{"compound": "Y6Sb3Te2Se", "space_group": "C2/m", "method": "LDA+SOC", "volume [Å³ per atom]": 27}
{"compound": "KTl2AlF6", "space_group": "Fm-3m", "method": "DFT-r2SCAN", "remark": "without LO-TO splitting", "highest zone-center phonon [cm⁻¹]": 579}